ordered Cd0.4Zn0.6O (Cm) (under uniaxial strain of -1.2% in the [100] direction) was studied in DFT (r2SCAN), where its lowest optical phonon frequency at Γ (imaginary shown as negative) equals 53.18 1/cm.